| compound | space group | system | theory | electron work function [eV] |
|---|---|---|---|---|
| LaIr2GaP | P4/nmm | (112) surface, ending in P over Ir | DFT (r2SCAN) | 3.64 |